DFT results

crystal, symmetry, case, method, remark, result
BaSi₂, No. 212, "neutral Ba interstitial, 24 atoms per supercell", HSE06, -, calculated gap between the highest occupied and lowest unoccupied levels 0.000 eV
P₂S₃, No. 31, -, rVV10, -, hole eff. mass (directional harmonic avg.) 1.485 m_0
Rb₂LiCoCl₆, No. 164, "neutral H interstitial, 30 atoms per supercell", HSE06, doubtful, calculated largest spacing between adjacent energy levels near the Fermi level 1.174 eV
TaMoS₃Te, No. 6, "Cl dopant on a S site (site 1 of 6), 1/12 substitution", MACE-MPA-0 (machine-learned potential), doubtful: it includes the strain energy of another functional's geometry, energy of substitution 0.4 eV
hexagonal InGaO₃, No. 194, "Cr dopant on an In site, 1/6 substitution", HSE06, doubtful: it includes the strain energy of another functional's geometry, energy of substitution -1.5 eV
ScRhSi₃, No. 65, "(100)-oriented surface, 3.9 Å thick film", r2SCAN, -, E_surf 1.5 J m-2
Mg3BN3, P63/mmc, "Sr substituting for Mg (3-fold site), 1 in 24", HSE06, -, calculated largest spacing between adjacent energy levels near the Fermi level 1.345 eV; calculated gap between the highest occupied and lowest unoccupied levels 1.345 eV
BaLaTi₂O₆, No. 123, "Y dopant on a Ba site, 1/4 substitution", HSE06, -, D(E) averaged from about 0.4 eV below to about 0.4 eV above E_F 0.254 states/eV per atom
InAlSe₂, No. 160, -, PBEsol, -, mean atomic volume 23 Å3/atom
NiAu₇, No. 225, "Pt dopant on an Au site (next to 10 Au and 2 Ni), 1/28 substitution", r2SCAN, doubtful, D(E) averaged from about 0.4 eV below to about 0.4 eV above E_F 0.498 states/eV per atom
La2AlSi, P21/m, -, r²SCAN+SOC, -, D(E) averaged from about 0.2 eV below to about 0.2 eV above E_F 0.840 states/eV per atom
KPuCO₅, No. 194, "neutral vacant K site, 48 atoms per supercell", r2SCAN, -, total spin magnetic moment of the cell 17 Bohr magnetons; maximum site-projected spin moment 3.117 Bohr magnetons
Au₄InSi, No. 2, "(100)-oriented surface, 4.5 Å thick film", SG4, doubtful, D(E) averaged from about 0.2 eV below to about 0.2 eV above E_F 0.375 states/eV per atom
TaWMo, No. 107, "(110)-oriented surface, 13.5 Å thick film", LDA, doubtful: it includes the strain energy of another functional's geometry, E_surf 3.5 J m-2
K₄NiO₄, No. 12, -, HSE06, -, mean atomic volume 18 Å3/atom
Pd₂TeSe₆, No. 162, -, PBEsol+DMFT, -, calculated band gap 0.0 eV